First-principles data

1. Zr6GaBi (Pm-3), Y_{Zr}, 1 of 24 replaced: BEEF-vdW density of states within about 0.4 eV of the Fermi energy 1.228 states/eV per atom
2. Ti4NbC4 (I4/m), Si_{C}, 1 of 16 replaced: r²SCAN+D3(BJ) density of states within about 0.4 eV of the Fermi energy 0.370 states/eV per atom
3. In3Se2 (R-3m), P_{Se}, 1 of 14 replaced: MS-B86bl density of states within about 0.4 eV of the Fermi energy 0.295 states/eV per atom
4. La2Pd3AuP4 (P-4m2), neutral Au-on-Pd antisite (4-fold site), 40-atom cell: HISS density of states within about 0.4 eV of the Fermi energy 0.244 states/eV per atom
5. Ca5Ag (C2/m), neutral Ca vacancy (10-fold site), 36-atom cell: r²SCAN+SOC density of states within about 0.4 eV of the Fermi energy 0.996 states/eV per atom
6. Ta2Zn3Al3 (Pmmm), Zn_{Al}^0 (site 2 of 3), 32-atom supercell: r2SCAN meta-GGA density of states within about 0.4 eV of the Fermi energy 0.265 states/eV per atom
7. Ta4FeP (P4/mcc), Fe_{Ta}^0, 24-atom supercell: r2SCAN meta-GGA (remark: doubtful) density of states within about 0.4 eV of the Fermi energy 0.721 states/eV per atom, spin polarization around the Fermi energy 0.48 %, total magnetic moment per cell 1.196 Bohr magnetons, maximum spin magnetic moment on a single atom 2.826 Bohr magnetons
8. ordered SrMg0.8Zn0.2 (P4/mmm), Hg_{Zn}, 1 of 4 replaced: r²SCAN+SOC density of states within about 0.4 eV of the Fermi energy 0.809 states/eV per atom